Calculated properties

Compound & Symmetry & Functional & Result \\
\hline
tetragonal F6 Ni2 Pb1 & No. 136 & r2SCAN+U & volume 13.6 Å3/atom \\
rhombohedral Ca2 O6 Ti1 Zr1 & No. 146 & r2SCANh & calculated band-gap energy 5.33 eV \\
Tl2Ag2SnTe4 & P2/c & r2SCAN+rVV10 & density ρ 7.29 g/cm^3; cohesive energy 2.93 eV per atom \\
trigonal Ca4 O9 Ta1 U1 & No. 158 & r2SCAN & density ρ 5.64 g/cm^3; cohesive energy 6.53 eV per atom \\